r²SCAN predicts that an oxygen–silicon divacancy (VO–VSi) in low quartz (SiO₂) (q = -2) has a QTAIM charge of a single O atom 3.2 Å away from the defect centre of -1.62 e, an O Bader charge (mean of 2 atoms, 3.3 Å from defect centre) of -1.62 e, a QTAIM charge of a single O atom 3.5 Å away from the defect centre of -1.55 e, a QTAIM charge of a single Si atom 3.8 Å away from the defect centre of 3.18 e, a QTAIM charge of a single O atom 3.9 Å away from the defect centre of -1.59 e and a QTAIM charge of a single Si atom 4.0 Å away from the defect centre of 3.24 e.

r²SCAN on r²SCAN+rVV10 geometries predicts that an O atom (in CO; bonded to C) of reacted tricarbonyl(2,3-dimethylbutadiene)ruthenium (split into C8H10O2Ru (on Al and Ru) and CO (on Ru)) on bare RuAl(110) surface (adsorbed at an areal density of 1.00/nm²) (remark: other products may be lower) has a Q_Bader of O (ground state) of -1.15 e, a QTAIM charge of O in the presence of the core hole, including the hole's charge of -0.75 e and an increase in the adsorbate's Bader electron population with the core hole (an overestimate of the charge transfer) of 0.96.

r²SCAN predicts that the fluorine-gallium pair (FO–GaIn) in bixbyite In₂O₃ (charge state +1, at the In site coordinated by 6 O at 2.13–2.23 Å) has an O Bader charge (mean of 2 atoms, 2.0 Å from defect centre) of -1.29 e, a QTAIM charge of a single O atom 2.1 Å away from the defect centre of -1.29 e, an In Bader charge (mean of 2 atoms, 2.6 Å from defect centre) of 1.96 e, a QTAIM charge of a single In atom 2.7 Å away from the defect centre of 1.95 e, a QTAIM charge of a single O atom 2.8 Å away from the defect centre of -1.29 e and a QTAIM charge of a single O atom 3.2 Å away from the defect centre of -1.30 e.

r²SCAN predicts that a vacancy of O next to a vacancy of Zr in HfZrO4 (Pc) (polar orthorhombic phase, Hf and Zr in alternate (001) planes, charge -2, on the O site with 2 Zr at 2.04 to 2.16 Å and 1 Hf at 2.13 Å, atom: O with 2 Hf at 2.06 to 2.08 Å and 1 Zr at 2.12 Å, 2.3 Å from the defect) has a QTAIM atomic charge of O in the ground state of -1.26 e and a defect-induced change in the Bader charge on oxygen of 0.08 e.

r²SCAN on r²SCAN+rVV10 geometries gives a surface O atom (bonded to 2 Al, and to Ge of the adsorbate; 0.1 Å above the adsorbate-free surface's top heavy atom) beside reacted GeCl4 (split into Cl3Ge (on Al and O) and Cl (on Al)) on bare α-Al2O3(0001) (coverage 0.73 per nm²) (remark: other products may be lower) a Q_Bader of O (ground state) of -1.46 e and a QTAIM charge of O in the presence of the core hole, including the hole's charge of -0.88 e.

r²SCAN predicts that the aluminum-fluorine pair (AlHf–FO) in monoclinic HfO₂ (P2₁/c, monoclinic) (charge state 0, at the O site coordinated by 3 Hf at 2.04–2.14 Å) has a QTAIM charge of a single O atom 5.1 Å away from the defect centre of -1.34 e and a QTAIM charge of a single O atom 5.3 Å away from the defect centre of -1.30 e.

r²SCAN gives the aluminum-oxygen pair (Al_Ga–Oᵢ) in monoclinic InGaZnO₄ (P2/m, monoclinic) (row-ordered Ga/Zn, charge state -2) a QTAIM charge of a single O atom 0.9 Å away from the defect centre of -1.46 e, a QTAIM charge of a single O atom 1.9 Å away from the defect centre of -1.29 e, a QTAIM charge of a single Ga atom 1.9 Å away from the defect centre of 1.92 e, a QTAIM charge of a single Zn atom 2.0 Å away from the defect centre of 1.33 e, a QTAIM charge of a single Zn atom 2.1 Å away from the defect centre of 1.35 e and a QTAIM charge of a single O atom 2.2 Å away from the defect centre of -1.36 e.

r²SCAN gives fluorine replacing oxygen (FO) in tetragonal ZrSiO₄ (I4₁/amd, tetragonal) (q = +1) a QTAIM charge of a single O atom 4.4 Å away from the defect centre of -1.48 e.

r²SCAN on r²SCAN+rVV10 geometries gives a surface O atom (bonded to 3 Ru, and to Ti of the adsorbate; 0.4 Å above the adsorbate-free surface's top heavy atom; one of 2 alike) beside reacted TiCl4 (split into Cl3Ti (on O and Ru) and Cl (on Ru)) on Ru(0001) with one hcp-bound O atom per four top-layer Ru atoms (2×2 periodicity) (adsorbed at an areal density of 0.99/nm²) (remark: other products may be lower) a Q_Bader of O (ground state) of -1.01 e, a QTAIM charge of O in the presence of the core hole, including the hole's charge of -0.72 e and a spread of initial-state O 1s binding-energy shifts over like sites (maximum minus minimum) of 0.21 eV.